{"compound": "FeGe", "space_group": "C2/m", "system": "double counting: fixed, kelvin: 600", "method": "r²SCAN+DMFT at 600 K with a fixed double counting", "proportion of states on the magnetic ions at the poorer edge of the DMFT band gap, defined as 0 if the gap is absent or set by a broad band [%]": 0.00}